{"compound": "clean (110) facet of Mo", "system": "reaction [C4H10O3P]* + Mo(CO)6 → [C4H10O3P]Mo(CO)5* + CO at a full inhibitor layer of butylphosphonic acid (bound by BuPO3H2 → PC4H10O3* + ½ H2; 5.9 per nm²), at a gas pressure of 10 Pa, in a 1.54 nm² simulation cell", "method": "transition-state theory on optB88-vdW//r2SCAN+rVV10", "remark": "not checked against measurements; from a constrained structure, not a true saddle; with estimated vibrations", "log10 of the probability of reaction per gas-surface collision at 250 °C": -61.4}
{"compound": "tetragonal GeO₂", "system": "hydrogen-gallium pair (Hᵢ–Ga_Ge), charge 0, C1 symmetry, local vibrational mode: the 3rd highest of 3, a bend or wag of H across its bond to O", "method": "r2SCAN", "remark": "may lie within the host's longitudinal optical band", "proportion of the vibrational mode's kinetic energy localised on the hydrogen of the defect": 0.74, "squared amplitude of the normalised mass-weighted eigenvector on one O atom at a distance of 0.98 Å from the defect H": 0.09, "inclination to the c axis of the motion of the hydrogen atom in the defect [deg]": 8}
{"compound": "ZB GaN containing 41.7% scandium (cation basis)", "system": "0 GPa, Ga₂₈Sc₂₀N₄₈ quasirandom supercell, single configuration", "method": "r2SCAN", "remark": "the same calculation in HSE06 missed its lab check", "calculated electronic band gap (counting any defect levels) [eV]": 3.0}
{"compound": "splitting of Al(CH₃)₃* into Al(CH₃)₂* and CH₃* on the (0001) face of ruthenium with preadsorbed aluminum at 13.8 × 10¹⁴ cm⁻²", "system": "surface cell area 1.02 nm²", "method": "harmonic transition-state theory on RPBE//rev-vdW-DF2", "remark": "an adsorbed state may be short-lived; the surface itself rearranges; may be too fast, as any rise to the separated fragments isn't counted; the reactant is unbound in this method, so this means little", "log10 of the forward rate coefficient in s⁻¹ at 200 °C": 11.7, "log10 of the forward rate coefficient in s⁻¹ at 300 °C": 11.9, "log10 of the forward rate coefficient in s⁻¹ at 400 °C": 12.1}